Calculated properties

- LaZn3Ge (space group I4mm): PBEsol energy of formation -0.50 eV/atom
- hexagonal MnNbAl (space group P6$_3$/mmc, No. 194): r2SCAN energy of formation -0.27 eV/atom
- PbMg2HgTe4 (space group P2/m): PET-OMat-S (machine-learned potential) energy of formation -0.48 eV/atom
- CdAgZn (space group P-6m2): HSE06 energy of formation -0.02 eV/atom
- orthorhombic Zr$_4$Nb$_4$Al$_3$Ga (space group Amm2, No. 38): PET-OMAD-S (machine-learned potential) energy of formation -0.32 eV/atom
- Ca2SnTe3 (space group P-3m1): PBEsol energy of formation -1.17 eV/atom
- Zn2BeHgS2Se2 (space group P2): PBEsol energy of formation -0.62 eV/atom
- orthorhombic WVSiGe$_3$ (space group Amm2, No. 38): PBEsol energy of formation -0.21 eV/atom